Na2ScRuO6 (Fm-3m)
functional: MACE-MPA-0 (machine-learned potential)
longitudinal acoustic velocity (polycrystalline average): 7.077 km s⁻¹
transverse elastic wave velocity in the polycrystal: 3.627 km s⁻¹
Debye temperature from elastic constants: 520.7 K

Ni6FeZr (No. 123)
functional: r2SCAN
C13: 156.6 GPa
C33: 277.3 GPa
C44: 119.5 GPa
highest spin moment of any atom: 3.358 μB
VRH Poisson's ratio: 0.304
longitudinal acoustic velocity (polycrystalline average): 5.980 km s⁻¹

W3Nb2S2Se8 (No. 156)
functional: rev-vdW-DF2
enthalpy of formation: -0.58 eV/atom

Kr (Im-3m)
functional: HSE06+BSE
lowest direct exciton binding energy: 2.095 eV
first bright exciton energy E_X: 6.542 eV
BSE refractive index at 589 nm: 1.469
observed: Kr (solid, Fm-3m): exciton binding energy = 1.5 eV (single crystal, n=1 Frenkel exciton), refractive index = 1.367 (at 589 nm, 67 K)